First-principles data

Formula, Case, Functional, Remark, Result
bilayer of H-WSeTe (Se-W-Te from the bottom) with its upper layer shifted 1/6 of the cell's long diagonal from AbA AbA stacking, "sites lettered from the bottom, anions in capitals, AbA BcB is at 1/3", r2SCAN+rVV10, not checked against measurements, total energy relative to the AbA BcB configuration 49.80 meV per unit cell; interlayer separation measured between the facing planes of atoms 3.780 Å; dipole potential step (upper vacuum relative to lower vacuum) 1390.6 mV
bilayer of H-MoSeTe (Se-Mo-Te from the bottom) with its upper layer shifted 7/12 of the cell's long diagonal from AbA AbA stacking, "sites lettered from the bottom, anions in capitals, AbA BcB is at 1/3", r2SCAN+rVV10, not checked against measurements, total energy relative to the AbA BcB configuration 15.40 meV per unit cell; interlayer separation measured between the facing planes of atoms 3.483 Å; dipole potential step (upper vacuum relative to lower vacuum) 1461.9 mV
a bilayer of MoSSe (S-Mo-Se from the bottom) on MoSSe (Se-Mo-S from the bottom) midway between AbA BcB and AbA CaC stacking, "at +2% biaxial strain, sites lettered from the bottom, anions in capitals", rev-vdW-DF2, not checked against measurements; sensitive to the choice of valence shells, total energy relative to the AbA BcB configuration 18.87 meV per unit cell; interlayer separation measured between the facing planes of atoms 3.065 Å
a bilayer of WSSe (Se-W-S from the bottom) on WSSe (S-W-Se from the bottom) midway between AbA BcB and AbA CaC stacking, "at +4% biaxial strain, sites lettered from the bottom, anions in capitals", r2SCAN+rVV10, not checked against measurements, total energy relative to the AbA BcB configuration 15.27 meV per unit cell; interlayer separation measured between the facing planes of atoms 3.381 Å